Simulation summary

Within HSE06, an O vacancy near the interface of amorphous Al2O3 on amorphous SiO2 (2.1 Å into the amorphous Al2O3 from interface 2, at a site bonded to 3 Al) (remark: one site in one model; a metastable level; includes a wider rearrangement of the stack; not converged with the cell's size; a lower structure may be missing; this method missed its lab check; includes rebonding) is found to have an E − E_V of amorphous Al₂O₃ for the vertical +1 → +2 transition of 1.70 eV, a relaxation energy after the vertical transition from charge +1 to +2 of 2.01 eV and a 1D configuration coordinate offset ΔQ, charge states +2/+1 of 4.3 amu^½ Å.